Calculated properties

Crystal, Symmetry, Theory, Average volume per atom [Å³ per atom]
Sr3CoN3, P63/m, DFT-r2SCAN, 19